Computed values

LaScAl$_{2}$O$_{6}$ (space group P4/mmm) (at 15 GPa) was studied in GW (G₀W₀@PBE), where its calculated bandgap equals 3.8 eV.

InAlN$_{2}$ (space group Pna2$_{1}$) was studied in PET-MAD-S 1.6+D3(BJ) (machine-learned potential), where its volume equals 13 Å³ per atom.

Within PET-OMat-S (machine-learned potential), Ru$_{3}$Ni (space group Pmmm) (at 7.5 GPa) is found to have a volume of 13 Å³ per atom.

Au$_{4}$ZrS$_{4}$ (space group I$\bar{4}$2m) was studied in MACE-MPA-0 (machine-learned potential), where its volume equals 23 Å³ per atom.